Computed values

PdSe (P63/mmc) | PBEsol | ΔH$_f$: -0.29 eV atom⁻¹
ordered In$_{0.5}$Ga$_{0.5}$Se (R3m), nanosheet, 1 ML | PBE+D3(BJ) | ΔH$_f$: -0.43 eV atom⁻¹
ZrSiGe$_2$O$_8$ (P2/m) | LDA (remark: doubtful: it includes the strain energy of another functional's geometry) | ΔH$_f$: -2.64 eV atom⁻¹
Mo$_3$WSe$_4$Te$_4$ (P$\bar{6}$m2) | rev-vdW-DF2 | ΔH$_f$: -0.39 eV atom⁻¹